First-principles data

[hybrid DFT (HSE06)] Ba2CrO6Sb (No. 225), under biaxial strain of +1.5% in the (111) plane, other dimensions fixed: mean NN distance = 2.181 Å, minimum first-shell distance around Ba = 2.856 Å, longest center-to-vertex distance in the Ba coordination polyhedron = 2.885 Å
[DFT (r2SCAN)] CuNbNi6 (No. 65), under biaxial strain of -3% in the (001) plane, other dimensions fixed: mean NN distance = 2.442 Å, minimum first-shell distance around Nb = 2.473 Å, longest center-to-vertex distance in the Nb coordination polyhedron = 2.552 Å
[DFT (r2SCAN)] AuLaPdZn (No. 160), lattice parameters set to LaPdCuZn values: mean NN distance = 2.715 Å, mean distance d_avg of the 10 nearest atoms from the Au site = 2.887 Å
[DFT (r2SCAN)] Ir2PtTi3 (No. 123), under biaxial strain of +2.4% in the (001) plane, other dimensions fixed: mean NN distance = 2.742 Å, minimum first-shell distance around Pt = 2.838 Å, longest center-to-vertex distance in the Pt coordination polyhedron = 2.957 Å